First-principles data

formula; case; functional; remark; initial-state O 1s core-level binding energy shift relative to the O average in the defect-free film [eV]; initial-state oxygen 1s core-electron binding energy minus that of the same atom without the defect [eV]
amorphous InGaZnO4; "O atom (bonded to 2 In, 1 Ga and 1 Zn; 3.68 Å from the defect) at interstitial H (charge -1; as H on metal; nearest metals Zn at 1.7 Å, Ga at 1.8 Å, Zn at 2.7 Å, Ga at 2.9 Å and Zn at 3.0 Å)"; r2SCAN meta-GGA; "not checked against measurements; a learned potential made the glass; usually not the lowest form at this charge; without the cell's charged background, about 0.2 eV higher per unit of positive charge; with the core hole its sign may differ"; 0.12; -0.14